Si: silicon with 2 C, 1 N and 1 H added, and 1 Si removed, structure d12921 by PBEsol => energy from the start -0.55 eV
SiC: 4H-SiC with 4 C and 1 H added, structure 6e0325 by r2SCAN meta-GGA => energy from the start -7.26 eV
HfO2: monoclinic HfO2 with 1 C and 4 H added, in charge state +2, structure a6df62 by PBEsol => energy from the start -0.64 eV